First-principles data

SnSiC2 (space group R3m) by r2SCAN → frequency of the lowest Γ-point optical mode (negative values denote imaginary frequencies) 123.7 cm⁻¹
zinc-blende niobium nitride by PW91 → electronic density of states near the Fermi level (within about 0.2 eV) 0.691 states/eV per atom, mean Fermi speed 3.751 10⁵ m/s, energy relative to the rock-salt phase 240.6 meV per atom
SnNbS₂Se₂ (space group P3m1, no. 156) by optB88-vdW → frequency of the lowest Γ-point optical mode (negative values denote imaginary frequencies) 22.61 cm⁻¹
GaS (gallium(II) sulfide), two-dimensional (2D) nanosheet by PBE → IP 6.2 eV
ordered PbZr₀.₅Ti₀.₅O₃ (space group P4/mmm, no. 123) by SevenNet-l3i5 (machine-learned potential) → G_Hill 78.17 GPa, aggregate Young's modulus Y (VRH) 202.2 GPa, c11 268.9 GPa, c12 126.0 GPa, c13 99.24 GPa, c33 279.1 GPa; vs observed: PbZr0.5Ti0.5O3 (alloy): shear modulus = 30 GPa (ceramic, sample possibly porous)
HfSSe, sheet by PBE → IP 5.8 eV
ordered W₀.₅Mo₀.₅S₁.₅Se₀.₅ (space group P3m1, no. 156), -1.5% isotropic strain within the (0001) plane by PBE+D3(BJ) → static dielectric constant κ 13
La₆ZnSnC₂ (space group P4/mmm, no. 123) by PBE+D3 → mean atomic volume 28 Å^3/atom